{"formula": "wurtzite AlN with Hf on 6.25% of the cation sites and compensating vacancies on 2.08% of the cation sites", "case": "(0001) film at +2% biaxial strain, one quasi-random Al44Hf3N48 cell", "xc": "r²SCAN+rVV10", "remark": "not checked against measurements", "lattice constant a [Å]": 3.201, "lattice constant c [Å]": 4.922}
{"formula": "La₄Rh₃", "sg": "I-43d, No. 220", "measured": "a = 8.922 Å (anti-Th3P4 type, 41.5 to 42.5 at% Rh, X-ray diffraction)", "xc": "r2SCAN", "lattice constant a [Å]": 8.992}
{"formula": "layered La-doped Pca2₁ ZrO₂, La on 6.25% of cation sites filling adjacent cation planes ⊥ b in turn, with compensating vacancies on 1.56% of O sites", "case": "fully relaxed Zr₃₀La₂O₆₃ supercell", "xc": "LDA", "remark": "not checked against measurements", "lattice constant a [Å]": 5.239, "lattice constant b [Å]": 5.044, "lattice constant c [Å]": 5.072}
{"formula": "wurtzite GaN with Li on 2.08% of the cation sites and Si on 4.17% of the cation sites", "case": "stress-free, one quasi-random Ga45Si2LiN48 cell", "xc": "HSE06", "remark": "not checked against measurements", "lattice constant a [Å]": 3.175, "lattice constant c [Å]": 5.160}
{"formula": "rock salt ZnO with uncompensated vacancies on 2.08% of the O sites", "case": "fully relaxed Zn₄₈O₄₇ supercell", "xc": "LDA", "remark": "not checked against measurements", "lattice constant a [Å]": 4.210}
{"formula": "HfO₂ doped with 12.5% Ta (cation-site basis) in the polar orthorhombic Pca2_1 phase, with 3.12% cation vacancies (cation-site basis) as charge compensation", "case": "unstressed, disorder represented by a single Hf₂₇Ta₄O₆₄ quasirandom cell", "xc": "HSE06", "remark": "not checked against measurements", "lattice constant a [Å]": 5.232, "lattice constant b [Å]": 5.011, "lattice constant c [Å]": 5.052}
{"formula": "wurtzite GaN with Mg on 16.7% of the cation sites and Si on 16.7% of the cation sites", "case": "stress-free, one quasi-random Ga32Mg8Si8N48 cell", "xc": "PBEsol", "remark": "not checked against measurements", "lattice constant a [Å]": 3.172, "lattice constant c [Å]": 5.137}
{"formula": "C15 YPt₂", "measured": "a = 7.594 Å (MgCu2 type (C15))", "xc": "r2SCAN", "lattice constant a [Å]": 7.647}
{"formula": "cubic rocksalt (B1) AlN with calcium and silicon substituting 8.33% and 8.33% of the cations, respectively", "case": "unstressed, disorder represented by a single Al₄₀Ca₄Si₄N₄₈ quasirandom cell", "xc": "PBEsol", "remark": "not checked against measurements", "lattice constant a [Å]": 4.108}
{"formula": "Sc-substituted polar orthorhombic HfO₂ with Sc on 6.25% of cation sites and 1.56% of the O sites vacant to compensate it", "case": "(111) film, +1% biaxial strain, one Hf₃₀Sc₂O₆₃ SQS", "xc": "LDA", "remark": "not checked against measurements", "lattice constant a [Å]": 5.193, "lattice constant b [Å]": 4.993, "lattice constant c [Å]": 5.032}
{"formula": "wurtzite GaN with 41.7% Sc on the cation sublattice", "case": "(0001) film, +3% biaxial strain, one Ga₂₈Sc₂₀N₄₈ SQS", "xc": "r²SCAN+rVV10", "remark": "not checked against measurements", "lattice constant a [Å]": 3.433, "lattice constant c [Å]": 4.954}
{"formula": "rock-salt GaN doped with 8.33 at.% Dy (cation basis)", "case": "unstressed, disorder represented by a single Ga₄₄Dy₄N₄₈ quasirandom cell", "xc": "r2SCAN", "remark": "not checked against measurements", "lattice constant a [Å]": 4.297}
{"formula": "cation-deficient rocksalt Al₀.₇₅Sc₀.₂₅N with 12.5% Ge and 4.17% compensating vacancies on the cation sublattice", "case": "unstressed, disorder represented by a single Al₂₈Sc₁₂Ge₆N₄₈ quasirandom cell", "xc": "PBEsol", "remark": "not checked against measurements", "lattice constant a [Å]": 4.190}
{"formula": "rutile-structured TiO₂ with 2 aluminum substituted for titanium and 1 missing oxygen atom per 8 formula units", "case": "most stable candidate in the search, -1% biaxially strained (100) layer with P1 symmetry, rutile prototype axes", "xc": "r²SCAN+rVV10", "remark": "not checked against measurements", "lattice constant a [Å]": 4.588, "lattice constant b [Å]": 4.489, "lattice constant c [Å]": 2.924, "volume per formula unit [Å³]": 30.10, "largest deviation of a cell angle from 90° [degrees]": 1.7}
{"formula": "wurtzite-type ZnO with Mg substituting 25% of the cations in c-axis-oriented columns", "case": "fully relaxed Zn₃₆Mg₁₂O₄₈ supercell", "xc": "r2SCAN", "remark": "not checked against measurements", "lattice constant a [Å]": 3.244, "lattice constant c [Å]": 5.184}
{"formula": "zb-Al₀.₇₅Sc₀.₂₅N supercell whose cation sublattice is 8.33% zinc and whose anion sublattice is 8.33% oxygen", "case": "unstressed, disorder represented by a single Al₃₂Sc₁₂Zn₄N₄₄O₄ quasirandom cell", "xc": "r2SCAN", "remark": "not checked against measurements", "lattice constant a [Å]": 4.509}
{"formula": "rutile TiO2 with 2 Al for Ti and 1 O vacancy in 8 formula units", "case": "lowest arrangement found, (110) film clamped to the lattice of IrO2, space group Cm, the ideal rutile cell's axes a ≤ b", "xc": "r²SCAN+rVV10", "remark": "not checked against measurements", "lattice constant a [Å]": 4.449, "lattice constant b [Å]": 4.449, "lattice constant c [Å]": 3.161, "volume per formula unit [Å³]": 31.28, "largest deviation of a cell angle from 90° [degrees]": 1.1}
{"formula": "TiO₂ in its rutile form", "case": "(110) film at -3% biaxial strain, space group Imma, the ideal rutile cell's axes a ≤ b", "xc": "PBEsol", "remark": "not checked against measurements; functionals give different space groups", "lattice constant a [Å]": 4.583, "lattice constant b [Å]": 4.583, "lattice constant c [Å]": 2.851, "volume per formula unit [Å³]": 29.89, "largest deviation of a cell angle from 90° [degrees]": 3.1}
{"formula": "polar orthorhombic (Pca21) HfO2 with Si on 6.25% of the cation sites", "case": "(111) film at 0% biaxial strain, one quasi-random Hf30Si2O64 cell", "xc": "r2SCAN", "remark": "not checked against measurements", "lattice constant a [Å]": 5.309, "lattice constant b [Å]": 4.991, "lattice constant c [Å]": 5.025}
{"formula": "rocksalt yttrium antimonide", "sg": "Fm-3m, No. 225", "measured": "a = 6.165 Å (NaCl type)", "xc": "PBEsol", "remark": "without dispersion, so weakly bound layers or chains may lie too far apart", "lattice constant a [Å]": 6.117}
{"formula": "zinc blende AlN co-doped with 25% Mg and 25% Ti on the cation sites", "case": "unstressed, disorder represented by a single Al₂₄Mg₁₂Ti₁₂N₄₈ quasirandom cell", "xc": "PBEsol", "remark": "not checked against measurements", "lattice constant a [Å]": 4.505}
{"formula": "wurtzite AlN with 4.17% B on the cation sublattice", "case": "(0001) film, 0% biaxial strain, one Al₄₆B₂N₄₈ SQS", "xc": "r²SCAN+rVV10", "remark": "not checked against measurements", "lattice constant a [Å]": 3.082, "lattice constant c [Å]": 4.940}
{"formula": "Sr-substituted polar orthorhombic ZrO₂ with Sr on 6.25% of cation sites and 3.12% of the O sites vacant to compensate it", "case": "(111) film, 0% biaxial strain, one Zr₃₀Sr₂O₆₂ SQS", "xc": "r2SCAN", "remark": "not checked against measurements", "lattice constant a [Å]": 5.307, "lattice constant b [Å]": 5.079, "lattice constant c [Å]": 5.150}
{"formula": "zb-AlN supercell whose cation sublattice is 8.33% beryllium and whose anion sublattice is 8.33% oxygen", "case": "unstressed, disorder represented by a single Al₄₄Be₄N₄₄O₄ quasirandom cell", "xc": "PBEsol", "remark": "not checked against measurements", "lattice constant a [Å]": 4.346}
{"formula": "BaCd", "sg": "Pm-3m, No. 221", "measured": "a = 4.215 Å (bcc)", "xc": "PBEsol", "lattice constant a [Å]": 4.149}
{"formula": "wurtzite Al₀.₆₇Sc₀.₃₃N with 12.5% In on the cation sublattice", "case": "unstressed, disorder represented by a single Al₂₆Sc₁₆In₆N₄₈ quasirandom cell", "xc": "r²SCAN+rVV10", "remark": "not checked against measurements", "lattice constant a [Å]": 3.311, "lattice constant c [Å]": 5.095}
{"formula": "In-substituted polar orthorhombic HfO₂ with In on 6.25% of cation sites and 1.56% of the O sites vacant to compensate it", "case": "unstressed, disorder represented by a single Hf₃₀In₂O₆₃ quasirandom cell", "xc": "LDA", "remark": "not checked against measurements", "lattice constant a [Å]": 5.184, "lattice constant b [Å]": 4.987, "lattice constant c [Å]": 5.017}
{"formula": "CsCl-type CaTl", "sg": "Pm-3m, No. 221", "measured": "a = 3.85 Å (CsCl type)", "xc": "RPBE", "lattice constant a [Å]": 3.972}
{"formula": "wurtzite GaN with 12.5% Mg and 4.17% Mo on the cation sublattice", "case": "unstressed, disorder represented by a single Ga₄₀Mg₆Mo₂N₄₈ quasirandom cell", "xc": "r²SCAN+rVV10", "remark": "not checked against measurements", "lattice constant a [Å]": 3.214, "lattice constant c [Å]": 5.189}
{"formula": "wurtzite AlN with 25% Mg and 12.5% Ta on the cation sublattice", "case": "(0001) film, -1% biaxial strain, one Al₃₀Mg₁₂Ta₆N₄₈ SQS", "xc": "LDA", "remark": "not checked against measurements", "lattice constant a [Å]": 3.169, "lattice constant c [Å]": 5.054}
{"formula": "LuPtP", "sg": "P-6m2", "xc": "r2SCAN", "remark": "the lattice has imaginary phonons at 295 K in one or more functionals", "lattice constant a [Å]": 4.069, "lattice constant c [Å]": 3.799}
{"formula": "Mn-substituted polar orthorhombic HfO₂ with Mn on 3.12% of cation sites and 1.56% of the O sites vacant to compensate it", "case": "unstressed, disorder represented by a single Hf₃₁MnO₆₃ quasirandom cell", "xc": "r2SCAN", "remark": "not checked against measurements", "lattice constant a [Å]": 5.242, "lattice constant b [Å]": 5.028, "lattice constant c [Å]": 5.072}